DFT results

Compound	Case	Functional	Remark	Calculated mean energy of the lowest minority-spin Si p level in the gap (above the valence band edge) [eV]	Calculated bottom of the lowest minority-spin Si p level in the gap (above the valence band edge) [eV]	Calculated top of the lowest minority-spin Si p level in the gap (above the valence band edge) [eV]	Filling of the lowest minority-spin Si p level in the gap [%]	Share on Si of the lowest minority-spin Si p level in the gap [%]
cubic BN (F-43m) with Si on 1.56% of the N sites (1.3×10²¹ cm⁻³)	periodic array of neutral dopants, at the undoped r2SCAN lattice, site symmetry 3m, no spin-orbit coupling	r²SCAN	not checked against measurements; another form is close in energy, and other methods may prefer it	1.67	1.49	1.90	100	27